At the r2SCAN meta-GGA level, Pd5Pt2Fe2Mn (P4/mmm) shows a density of 12.45 g/cm^3, a mean nearest-neighbor separation of 2.683 Å, a unit cell dimension a of 2.749 Å, a cell length c of 19.22 Å and a ⟨d⟩ from the Pd site to its 12 NNs of 2.740 Å.
At the HSE06 hybrid DFT level, Cs2YbBrCl3 (Cmmm) shows a density of 4.034 g/cm^3, a mean nearest-neighbor separation of 2.972 Å, a unit cell dimension a of 7.602 Å, a length of lattice vector b of 17.80 Å and a cell length c of 7.604 Å.
At the DFT (PBEsol) level, ZnHg3Se2Te2 (Pmm2) (remark: without LO-TO splitting) shows an ω_max(Γ) of 183 cm-1.
At the HSE06 hybrid DFT level, Al3Pd7 (C2/m) ((010) biaxial strain, ε∥ = -2.4%, ε⊥ = 0) shows a D(E) averaged from about 0.2 eV below to about 0.2 eV above EF of 0.223 states/eV per atom, a strain-induced change in total energy of 20.28 meV per atom and a mean in-plane stress σ∥ (positive = tensile) of -9.938 GPa.
At the DFT (PBEsol) level, ordered HfTe0.25Se0.75 (C2) shows a theoretical band gap Eg of 0.00 eV.
According to r2SCAN meta-GGA, Al2PdFe2B2 (Cmmm) has a net magnetization of 0.40 μB per atom.
According to r2SCAN meta-GGA, InCuAu4 (F-43m) has a lowest optical phonon frequency at Γ (imaginary shown as negative) of -60.53 cm-1.
At the DFT (PBEsol) level, Mo4W2Nb3 (P-3m1) shows a shear modulus (VRH average) of 111.8 GPa, an E_VRH of 293.2 GPa, a stiffness matrix element C11 of 405.5 GPa, a stiffness matrix element C12 of 174.4 GPa, a stiffness matrix element C13 of 202.4 GPa and a stiffness matrix element C33 of 361.6 GPa.
According to HSE06 hybrid DFT, ZnIn2Te2 (P21/m) has a theoretical band gap Eg of 0.00 eV.
At the DFT (PBEsol) level, Cu2NiSn3 (Cmmm) shows an E_f of -0.07 eV/atom.
According to HSE06 hybrid DFT, Ga5CoDy (P4/mmm) has a D(E) averaged from about 0.2 eV below to about 0.2 eV above EF of 0.204 states/eV per atom, a DOS spin polarization near EF of -4.44 % and a maximum site-projected spin moment of 4.980 μB.
According to HSE06+D3, selenium monosulfide (P1) (remark: doubtful: two programs disagree under rev-vdW-DF2) has a unit cell dimension a of 4.602 Å and a length of lattice vector b of 4.652 Å.
According to PBEsol+DMFT, Al2Co3 (P4/mmm) (+1% (001) biaxial strain) has a theoretical band gap Eg of 0.00 eV.
At the r2SCAN meta-GGA level, Zr3Te (I-4) shows a D(E) averaged from about 0.4 eV below to about 0.4 eV above EF of 0.736 states/eV per atom, a shear modulus (VRH average) of 42.31 GPa, an E_VRH of 112.7 GPa, a stiffness matrix element C11 of 165.2 GPa, a stiffness matrix element C12 of 96.62 GPa and a stiffness matrix element C13 of 71.44 GPa.
According to WC, In2AuTi3 (P4/mmm) ((001) biaxial strain, ε∥ = +3%, ε⊥ = 0) has a D(E) averaged from about 0.2 eV below to about 0.2 eV above EF of 0.991 states/eV per atom.
At the PBEsol+DMFT level, Cr2Ca2N3 (C2/m) shows a max. long-lived d moment (PM state) of 0.436 μB, a largest instantaneous d-shell magnetic moment of 1.992 μB and a ratio of the quasiparticle effective mass to the band mass of 1.405.